Computed values

Compound, System, Functional, Remark, Result
(CH3)3CNH2 adsorbed on the Ru(0001) surface precovered with 4.9 × 10^14 C2H5/cm², supercell area of 1.02 nm², rev-vdW-DF2, "this method missed its lab check on clean surfaces; the layer rearranges into a higher form than its reference, and a lower one may exist; the layer has a lower arrangement that the search missed; the search may have missed a lower arrangement of the layer", ΔE_ads (negative for stable adsorption) -0.51 eV; weakening of adsorption relative to the clean surface (positive if weaker) 0.93 eV
"MoO2Br2* on B-precovered Mo(110), 23.2 B nm⁻²", supercell area of 1.12 nm², rev-vdW-DF2, this method missed its lab check on clean surfaces; a ligand has nearly left the adsorbed molecule, ΔE_ads (negative for stable adsorption) -1.97 eV
InMe3 adsorbed on α-cristobalite SiO2(101) with 4.9 NH2 per nm², "not dissociated, surface concentration 0.61E14 cm-2", ωB97M-V//r2SCAN+rVV10, "not checked against measurements; the surface is metastable, as it has a lower form", binding energy to the surface (negative if bound) -1.12 eV